Ta3Ru [P4/mmm, No. 123] | AM05 | electronic density of states near the Fermi level (within about 0.2 eV) 0.437 states/eV per atom | average Fermi velocity 5.571 10⁵ m/s
MoCo4Al5 [P4/mmm, No. 123], -3% biaxial (100) strain at constant perpendicular cell length | MS-PBEl | electronic density of states near the Fermi level (within about 0.2 eV) 0.520 states/eV per atom
LaGa2 [P6/mmm, No. 191], -3.6% biaxial strain parallel to (11-20) | DFT-r2SCAN | electronic density of states near the Fermi level (within about 0.2 eV) 0.462 states/eV per atom | average Fermi velocity 5.116 10⁵ m/s | ΔE vs. the undeformed cell 34.66 meV/atom | avg. in-plane stress (+ = tension) -6.732 GPa
Pd4ZnAg2 [Immm, No. 71] | DFT-HSE06 | electronic density of states near the Fermi level (within about 0.2 eV) 0.219 states/eV per atom